First-principles data

[r2SCAN+rVV10] monoclinic (P21/c) HfO2 with Sc on 6.25% of the cation sites and compensating vacancies on 1.56% of the O sites, clamped to the polar phase's (001) plane at +2% biaxial strain, in its own lowest orientation, one quasi-random Hf30Sc2O63 cell (remark: not checked against measurements): energy relative to the polar orthorhombic Pca2_1 film = -78.4 meV per formula unit